Calculated properties

Zr₃Ti₃MnCo₂Pd₃ (space group Cmm2) by DFT (LDA) (remark: doubtful: it includes the strain energy of another functional's geometry) => mixing energy relative to ZrTiCoPd and ZrTiMnPd in the P4mm structure 5.67 meV atom⁻¹